1. Ge3Si3N8 in P-6: MACE-MPA-0 (machine-learned potential) E_f -0.6 eV/atom
2. Al3InGa4As8 (aluminum indium gallium arsenide) in R3m: GGA-PBE (remark: doubtful: it includes the strain energy of another functional's geometry) E_f -0.4 eV/atom